Calculated properties

| Crystal | Case | Method | Remark | Result |
|---|---|---|---|---|
| cleavage of the Ti–O bond by H$_{3}$PO$_{4}$ in water for the Ti(OH)F$_{2}$-OTi(OH)$_{3}$ cluster model of TiO$_{2}$ | 3 added explicit waters, c(etchant) = 1 mol/L, via initial addition of the new group to the metal | LC-ωPBE-D3(BJ)/SMD//B3LYP-D4 | this method missed its lab check; the metal has fewer neighbors than in many solids, so may react far more easily than its film; the metal may hold too few waters; ωB97M-V's barriers on metals are below measured ones; forms with a further bridge, which can be much lower, were left out | largest free energy barrier at 25 °C measured from the reactants or any preceding minimum 56.1 kJ mol⁻¹; log10 of the Eyring rate constant per bond (s⁻¹) at 25 °C and 1 M etchant 3.0 |
| Si nitride Si-N bond cleavage by H$_{2}$F$_{3}$⁻ (Si(NHSiH$_{3}$)(NH$_{2}$)$_{2}$-NH$_{2}$ cluster, aqueous phase) | associative pathway, 3 additional explicit waters, etchant concentration 1 mol/L | LC-ωPBE-D3(BJ)/SMD//B3LYP-D4 | this method missed its lab check; ωB97M-V's Si-N barriers are far below those from measured etch rates | largest free energy barrier at 25 °C measured from the reactants or any preceding minimum 28.8 kJ mol⁻¹; log10 of the Eyring rate constant per bond (s⁻¹) at 25 °C and 1 M etchant 7.7 |
| cleavage of the Si–O bond by HF in water for the Si(GeH$_{3}$)$_{3}$-OH cluster model of SiGe | associative pathway, 3 additional explicit waters, etchant concentration 1 mol/L | ωB97M-V/C-PCM//B3LYP-D4 | this method missed its lab check | largest free energy barrier at 25 °C measured from the reactants or any preceding minimum 70.7 kJ mol⁻¹; log10 of the Eyring rate constant per bond (s⁻¹) at 25 °C and 1 M etchant 0.4 |
| Si nitride Si-N bond cleavage by H$_{2}$F$_{3}$⁻ (Si(NHSiH$_{3}$)$_{2}$(NH$_{2}$)-NH$_{2}$ cluster, aqueous phase) | 3 additional explicit water molecules, 1 M etchant, associative pathway, not the lowest path found | ωB97M-V/C-PCM//B3LYP-D4 | this method missed its lab check; ωB97M-V's Si-N barriers are far below those from measured etch rates | largest free energy barrier at 25 °C measured from the reactants or any preceding minimum 37.3 kJ mol⁻¹ |
| Si-Si bond oxidation in an aqueous medium with ClO⁻ as the oxidant (silicon represented by a SiF$_{3}$-SiH$_{3}$ cluster) | 3 additional explicit water molecules, 1 M etchant, stepwise oxidation, alternative to the lowest pathway found | r2SCAN-D4/SMD//B3LYP-D4 | this method missed its lab check; rough, as a constrained structure stands in for a saddle; only the oxidant's O transfer was searched, and its Cl transfer may be much faster | largest free energy barrier at 25 °C measured from the reactants or any preceding minimum 43.9 kJ mol⁻¹ |
| the aqueous cleavage of the Si-C bond of Si(OSiH3)2(OH)-CH3 (a cluster model of a low-k organosilicate) by H3PO4 | 3 further explicit waters, etchant at 1 mol/L, an alternative to the lowest path found, associative path | ωB97M-V/C-PCM//B3LYP-D4 | this method missed its lab check | largest free energy barrier at 25 °C measured from the reactants or any preceding minimum 198.1 kJ mol⁻¹ |
| aqueous oxidation of the Si-C bond in SiF$_{3}$-CH$_{2}$SiH$_{3}$, a cluster model of SiC or SiCO, by the HO$_{2}$⁻ anion | 3 extra explicit H2O, [etchant] = 1 M, multistep oxidation pathway | ωB97M-V/C-PCM//B3LYP-D4 | this method missed its lab check; probably too high, as this functional overestimates saddles with a long O-O bond | largest free energy barrier at 25 °C measured from the reactants or any preceding on- or off-pathway minimum 129.2 kJ mol⁻¹; log10 of the Eyring rate constant per bond (s⁻¹) at 25 °C and 1 M etchant -9.8 |
| splitting of the B(OH)$_{2}$-OSi(OH)$_{3}$ cluster (borosilicate glass model) at its B-O linkage by F⁻ in aqueous medium | explicit solvation +1 H₂O, etchant 1 mol·L⁻¹, associative alternative to the lowest path located | ωB97M-V/C-PCM//B3LYP-D4 | this method missed its lab check; with so few waters the barrier may be far off | largest free energy barrier at 25 °C measured from the reactants or any preceding minimum 98.9 kJ mol⁻¹ |
| the aqueous cleavage of the In-N bond of InF2(H2O)-NHIn(OH)2(H2O) (a cluster model of InN) by F⁻ | 3 further explicit waters, etchant at 1 mol/L, a path on which the metal first binds the new group | ωB97M-V/C-PCM//B3LYP-D4 | this method missed its lab check; the metal has fewer neighbors than in many solids, so may react far more easily than its film; the metal may hold too few waters; ωB97M-V's barriers on metals are below measured ones; forms with a further bridge, which can be much lower, were left out | largest free energy barrier at 25 °C measured from the reactants or any preceding minimum 78.8 kJ mol⁻¹; log10 of the Eyring rate constant per bond (s⁻¹) at 25 °C and 1 M etchant -1.0 |
| Hf–O bond cleavage of the Hf(OH)$_{3}$–OZr(OH)$_{3}$ cluster (a doped/mixed HfO$_{2}$ model) by HF plus H$_{3}$O⁺ in water | 3 extra explicit H2O, [etchant] = 1 M (pre-associated), not the lowest path found, metal first coordinates the incoming group | r2SCAN-D4/SMD//B3LYP-D4 | this method missed its lab check; the metal has fewer neighbors than in many solids, so may react far more easily than its film; the metal may hold too few waters; ωB97M-V's barriers on metals are below measured ones; forms with a further bridge, which can be much lower, were left out | largest free energy barrier at 25 °C measured from the reactants or any preceding minimum 55.9 kJ mol⁻¹ |
| neutral Si–N hydrolysis of SiF$_{3}$-N(SiH$_{3}$)$_{2}$ (Si3N4 cluster model) in water | 6 additional explicit water molecules, pure water, associative mechanism | ωB97M-V/C-PCM//B3LYP-D4 | this method missed its lab check; the vibrations don't confirm a saddle; ωB97M-V's Si-N barriers are far below those from measured etch rates | largest free energy barrier at 25 °C measured from the reactants or any preceding minimum 36.3 kJ mol⁻¹; log10 k (Eyring, per bond, k in s⁻¹, 25 °C, pure water) 6.4 |
| oxidation of the Ge–Si bond in the SiGe cluster model GeH$_{2}$(SiH$_{3}$)-SiH$_{3}$ by H$_{2}$O$_{2}$ in aqueous solution | with 1 more explicit water and 1 M etchant, oxidation over multiple steps | LC-ωPBE-D3(BJ)/SMD//B3LYP-D4 | this method missed its lab check; ωB97M-V's barriers for Ge and SiGe are far above those from measured etch rates | largest free energy barrier at 25 °C measured from the reactants or any preceding minimum 151.7 kJ mol⁻¹; log10 of the Eyring rate constant per bond (s⁻¹) at 25 °C and 1 M etchant -13.8 |
| the aqueous cleavage of the Sn-O bond of Sn(OH)3-OZn(OH)(H2O)2 (a cluster model of an oxide of In, Ga, Zn or Sn, such as IGZO or ITO) by oxalic acid | 3 further explicit waters, etchant at 1 mol/L, a path on which the metal first binds the new group | r2SCAN-D4/SMD//B3LYP-D4 | this method missed its lab check; the metal has fewer neighbors than in many solids, so may react far more easily than its film; the metal may hold too few waters; ωB97M-V's barriers on metals are below measured ones; forms with a further bridge, which can be much lower, were left out | largest free energy barrier at 25 °C measured from the reactants or any preceding minimum 78.1 kJ mol⁻¹; log10 of the Eyring rate constant per bond (s⁻¹) at 25 °C and 1 M etchant -0.9 |
| cleavage of the Al–As bond by HCl in water for the Al(OH)$_{2}$(H$_{2}$O)-AsH$_{2}$ cluster model of AlAs | 3 extra explicit H2O, [etchant] = 1 M (pre-associated), not the lowest path found, metal first coordinates the incoming group | PBE0-D3(BJ)/SMD//B3LYP-D4 | this method missed its lab check; the metal has fewer neighbors than in many solids, so may react far more easily than its film; the metal may hold too few waters; ωB97M-V's barriers on metals are below measured ones | largest free energy barrier at 25 °C measured from the reactants or any preceding minimum 44.9 kJ mol⁻¹ |
| the aqueous oxidation of the Si-Si bond of Si(SiH3)(OH)2-SiH3 (a cluster model of silicon) by H2O2 | 2 further explicit waters, etchant at 1 mol/L, multistep oxidation | ωB97M-V/SMD//B3LYP-D4 | this method missed its lab check | largest free energy barrier at 25 °C measured from the reactants or any preceding minimum 84.6 kJ mol⁻¹; log10 of the Eyring rate constant per bond (s⁻¹) at 25 °C and 1 M etchant -2.0; per-bond log_10(k$_{TST}$/L mol⁻¹ s⁻¹) at 25 °C in the dilute limit -2.0 |
| the aqueous cleavage of the Si-Si bond of SiH2-SiH2 in the ring SiH2(SiH2)4 (a cluster model of amorphous silicon) by water | 3 further explicit waters, in pure water, direct path with no adduct | r2SCAN-D4/SMD//B3LYP-D4 | this method missed its lab check | largest free energy barrier at 25 °C measured from the reactants or any preceding minimum 109.1 kJ mol⁻¹; log10 k (Eyring, per bond, k in s⁻¹, 25 °C, pure water) -6.3 |
| hydrolysis of the Si-Si bond in Si(OH)$_{3}$-SiH$_{2}$SiH$_{3}$ (a cluster model of silicon) in aqueous solution | 3 additional explicit water molecules, pure water, associative mechanism | r2SCAN-D4/SMD//B3LYP-D4 | this method missed its lab check | largest free energy barrier at 25 °C measured from the reactants or any preceding minimum 80.0 kJ mol⁻¹; log10 k (Eyring, per bond, k in s⁻¹, 25 °C, pure water) -1.2 |
| the aqueous oxidation of the Si-Si bond of SiH(SiH3)(OH)-SiH3 (a cluster model of silicon) by H2O2 with HCl | 3 further explicit waters, etchant at 1 mol/L, its parts already together, multistep oxidation | ωB97M-V/SMD//B3LYP-D4 | this method missed its lab check | largest free energy barrier at 25 °C measured from the reactants or any preceding minimum 99.8 kJ mol⁻¹; log10 k (Eyring, per bond, k in s⁻¹, 25 °C, 1 M preassociated etchant) -4.7 |
| cleavage of the Si–Br bond in the Si(SiH$_{3}$)$_{3}$–Br cluster model of halogen-etched silicon by OH⁻ in aqueous solution | 1 extra explicit H2O, 1 M etchant, direct path, no adduct | ωB97M-V/SMD//B3LYP-D4 | this method missed its lab check; rough, as its top isn't a saddle; with so few waters the barrier may be far off | largest free energy barrier at 25 °C measured from the reactants or any preceding minimum 28.7 kJ mol⁻¹; log10 of the Eyring rate constant per bond (s⁻¹) at 25 °C and 1 M etchant 7.8 |
| cleavage of the Mo–O bond by H$_{3}$PO$_{4}$ in water for the MoO$_{2}$(OH)-OMoO$_{2}$OH cluster model of MoO$_{3}$ | microsolvated by 4 additional H2O, etchant at 1 M, associative route (new group binds the metal first), not the lowest identified | ωB97M-V/SMD//B3LYP-D4 | this method missed its lab check; the metal has fewer neighbors than in many solids, so may react far more easily than its film; the metal may hold too few waters; ωB97M-V's barriers on metals are below measured ones; forms with a further bridge, which can be much lower, were left out | largest free energy barrier at 25 °C measured from the reactants or any preceding minimum 48.8 kJ mol⁻¹ |
| the aqueous cleavage of the Si-Si bond of Si(OH)3-SiH2PH2 (a cluster model of phosphorus-doped silicon) by HF | 3 further explicit waters, etchant at 1 mol/L, associative path | ωB97M-V/SMD//B3LYP-D4 | this method missed its lab check | largest free energy barrier at 25 °C measured from the reactants or any preceding minimum 76.0 kJ mol⁻¹; log10 of the Eyring rate constant per bond (s⁻¹) at 25 °C and 1 M etchant -0.5; per-bond log_10(k$_{TST}$/L mol⁻¹ s⁻¹) at 25 °C in the dilute limit -0.5 |
| the aqueous cleavage of the Si-O bond of SiF-O at a corner of the prism Si6O9, on the edge between its two triangles, whose other corners bear H (a cluster model of SiO2) by water | 3 further explicit waters, in pure water, an alternative to the lowest path found, associative path | PBE0-D3(BJ)/SMD//B3LYP-D4 | this method missed its lab check | largest free energy barrier at 25 °C measured from the reactants or any preceding minimum 62.7 kJ mol⁻¹ |
| Si–O bond-breaking reaction of the HF$_{2}$⁻ anion with the silylated oxide or low-κ film model cluster Si(CH$_{2}$Cl)(CH$_{3}$)$_{2}$-OSiH$_{3}$ in water | associative pathway, 3 additional explicit waters, etchant concentration 1 mol/L | PBE0-D3(BJ)/SMD//B3LYP-D4 | this method missed its lab check | largest free energy barrier at 25 °C measured from the reactants or any preceding minimum 82.9 kJ mol⁻¹; log10 of the Eyring rate constant per bond (s⁻¹) at 25 °C and 1 M etchant -1.7 |
| Si-Si bond cleavage in SiF$_{3}$-SiH$_{2}$OH (a cluster model of silicon) by F⁻ in aqueous solution | 3 additional explicit water molecules, 1 M etchant, associative pathway, not the lowest path found | LC-ωPBE-D3(BJ)/SMD//B3LYP-D4 | this method missed its lab check | largest free energy barrier at 25 °C measured from the reactants or any preceding minimum 105.2 kJ mol⁻¹ |
| aqueous HF-assisted peracetic acid oxidation of the Si-H bond of Si(GeH$_{3}$)$_{3}$-H, a cluster model for SiGe | 3 additional explicit water molecules, 1 M preassociated etchant, single-step oxidation | PBE0-D3(BJ)/SMD//B3LYP-D4 | this method missed its lab check; another saddle is lower in this method | largest free energy barrier at 25 °C measured from the reactants or any preceding minimum 116.8 kJ mol⁻¹; log10 k (Eyring, per bond, k in s⁻¹, 25 °C, 1 M preassociated etchant) -7.7 |
| aqueous-phase scission of the silicon–nitrogen bond in Si(OH)$_{3}$-N(CH$_{3}$)SiH$_{3}$ (a molecular model for SiCN) by the HF$_{2}$⁻ ion | associative pathway, 3 additional explicit waters, etchant concentration 1 mol/L | r2SCAN-D4/SMD//B3LYP-D4 | this method missed its lab check; ωB97M-V's Si-N barriers are far below those from measured etch rates | largest free energy barrier at 25 °C measured from the reactants or any preceding minimum 44.4 kJ mol⁻¹; log10 of the Eyring rate constant per bond (s⁻¹) at 25 °C and 1 M etchant 5.0 |
| aqueous cleavage of the Si-C bond of Si(OH)$_{3}$-CH$_{2}$F (a cluster model of a low-k film, as made or after a plasma) by HF$_{2}$⁻ | associative pathway, 3 additional explicit waters, etchant concentration 1 mol/L | r2SCAN-D4/SMD//B3LYP-D4 | this method missed its lab check; B3LYP-D4 and ωB97M-V disagree, so the saddle may be misplaced | largest free energy barrier at 25 °C measured from the reactants or any preceding minimum 119.7 kJ mol⁻¹; log10 of the Eyring rate constant per bond (s⁻¹) at 25 °C and 1 M etchant -8.2 |
| hydrolysis of the Cd–Se bond in the CdSe cluster model Cd(OH)(H$_{2}$O)$_{2}$-SeH by H2O in aqueous solution | +3 explicit H2O, pure H2O, hydrolysis | LC-ωPBE-D3(BJ)/SMD//B3LYP-D4 | this method missed its lab check; the metal has fewer neighbors than in many solids, so may react far more easily than its film; the metal may hold too few waters; ωB97M-V's barriers on metals are below measured ones | largest free energy barrier at 25 °C measured from the reactants or any preceding minimum 54.5 kJ mol⁻¹; log10 k (Eyring, per bond, k in s⁻¹, 25 °C, pure water) 3.2 |
| NH$_{4}$⁺-assisted Ge–Si cleavage by aqueous HF$_{2}$⁻ in the GeH(SiH$_{3}$)(OH)-SiH$_{3}$ model of SiGe | 1 M pre-complexed etchant, +3 explicit H2O, direct reaction, no adduct formed | r2SCAN-D4/SMD//B3LYP-D4 | this method missed its lab check; ωB97M-V's barriers for Ge and SiGe are far above those from measured etch rates | largest free energy barrier at 25 °C measured from the reactants or any preceding minimum 133.4 kJ mol⁻¹; log10 k (Eyring, per bond, k in s⁻¹, 25 °C, 1 M preassociated etchant) -10.6 |
| the aqueous cleavage of the Si-N bond of Si(CH3)2(NH2)-NHSiH3 (a cluster model of SiCN) by OH⁻ with N(CH3)4⁺ | 3 further explicit waters, etchant at 1 mol/L, its parts already together, associative path | ωB97M-V/SMD//B3LYP-D4 | this method missed its lab check; ωB97M-V's Si-N barriers are far below those from measured etch rates | largest free energy barrier at 25 °C measured from the reactants or any preceding minimum 79.5 kJ mol⁻¹; log10 k (Eyring, per bond, k in s⁻¹, 25 °C, 1 M preassociated etchant) -1.1 |
| Si etch reaction in which HF$_{2}$⁻(aq) accompanied by NH$_{4}$⁺(aq) cleaves the Si-Si bond of the model cluster SiH(OH)$_{2}$-SiH$_{3}$ | 1 M pre-complexed etchant, +3 explicit H2O, associative route | r2SCAN-D4/SMD//B3LYP-D4 | this method missed its lab check | largest free energy barrier at 25 °C measured from the reactants or any preceding minimum 55.5 kJ mol⁻¹; log10 k (Eyring, per bond, k in s⁻¹, 25 °C, 1 M preassociated etchant) 3.1 |
| oxidation of the Si–Ge bond in the SiGe cluster model SiH$_{3}$-GeH$_{3}$ by H$_{2}$SO$_{5}$ in aqueous solution | 3 additional explicit water molecules, 1 M preassociated etchant, single-step oxidation | PBE0-D3(BJ)/SMD//B3LYP-D4 | this method missed its lab check; ωB97M-V's barriers for Ge and SiGe are far above those from measured etch rates | largest free energy barrier at 25 °C measured from the reactants or any preceding minimum 117.3 kJ mol⁻¹; log10 k (Eyring, per bond, k in s⁻¹, 25 °C, 1 M preassociated etchant) -7.8 |